According to PBEsol, the (100) surface of YAu2Ga2 (I4/mmm) (7.9 Å film) has a density of states within about 0.2 eV of the Fermi level of 0.605 states/eV per atom.

At the GW (G₀W₀@r2SCAN) level, Y2ZrO5 (C2/c) shows a calculated widest gap near the Fermi level of 6.215 eV and a calculated gap between filled and empty levels of 6.215 eV.

At the r2SCAN+SOC level, substitutional Bi on the Pb site (Bi$_{Pb}$) in La$_{5}$Pb$_{3}$S (P6$_{3}$/mcm) (1 in 12) shows a density of states within about 0.4 eV of the Fermi level of 0.685 states/eV per atom.

At the SOGGA11 level, a neutral Ti vacancy defect (Vac$_{Ti}$) in Ba$_{3}$HfTi$_{2}$O$_{9}$ (P-3m1) (30-atom cell, from the pure elements) (remark: doubtful: it includes the strain energy of another functional's geometry) shows a defect formation energy of 14.9 eV.

According to vdW-DF2, a two-dimensional crystal of MoReS$_{4}$ (Cm) (1 layer) (remark: doubtful: it includes the strain energy of another functional's geometry) has an energy of formation of -0.5 eV/atom.

According to r2SCAN+SOC, the Ti$_{3}$W$_{2}$Zn(110) surface (P4/mmm) (6.7 Å film) has a work function of 4.7 eV.

At the r2SCAN level, the orthorhombic VIr(100) surface (8.6 Å film) shows a work function of 4.7 eV.

At the SevenNet-0 (machine-learned potential) level, the ordered Hg$_{0.75}$Zn$_{0.25}$Te(100) surface (I-42m) (16.0 Å film) shows a surface energy of 0.2 J/m2.

According to HISS, a two-dimensional crystal of ordered MoSe$_{0.5}$Te$_{1.5}$ (Cm) (1 layer) has a calculated band gap of 1.6 eV.

At the r2SCAN level, the Pt$_{2}$Cu(001) surface (Pnma) (4.1 Å film) shows a surface energy of 1.9 J/m2.

At the PBEsol+DMFT level, Co$_{4}$PtNi$_{3}$ (R3m) shows a largest lasting moment of a d shell in the paramagnet of 1.193 μB and a largest instantaneous moment of a d shell of 1.743 μB.

According to r2SCAN, FeIr$_{3}$ (Pm-3m) has a density of states within about 0.4 eV of the Fermi level of 0.860 states/eV per atom, a spin polarisation near the Fermi level of 23.40 % and a largest spin moment on one atom of 3.276 μB.

At the r2SCAN level, B substituting for O in SrLa2AlO (P2/m) (1 in 6) shows a lattice constant a of 5.130 Å, a lattice constant b of 5.140 Å, a lattice constant c of 5.134 Å, a mean distance from the doped site to its 6 nearest neighbours of 2.593 Å and a change in volume per atom of 3.858 %.

According to DD-r2SCANH, monoclinic tungsten(VI) oxide (P2$_{1}$/c) has a calculated widest gap near the Fermi level of 3.162 eV and a calculated gap between filled and empty levels of 3.162 eV. Experiment gives WO3 (P21/c) a band gap of 2.7 eV.

At the HSE06 level, a thin film exposing the (110) face of MgSc$_{3}$In$_{2}$ (about 8 Å thick, with Ga for the outermost In) shows a density of states within about 0.2 eV of the Fermi level of 0.798 states/eV per atom.

According to LDA, TaIrSi (Pnma) (remark: doubtful: it includes the strain energy of another functional's geometry) has an energy of formation of -0.8 eV/atom.